| crystal | space group | system | theory | H···A distance (A = nearest acceptor faced by N–H, here N) [Å] | D···A distance (N–H···N, nearest acceptor faced by the bond) [Å] | N-H···N angle to the nearest acceptor that the N-H bond points toward [deg] |
|---|---|---|---|---|---|---|
| wurtzite AlN | P63mc | Y on Al's site next to interstitial H, charge +1, Cs symmetry, atom: the defect's H, with 1 N as neighbours | r²SCAN | 2.11 | 2.79 | 122 |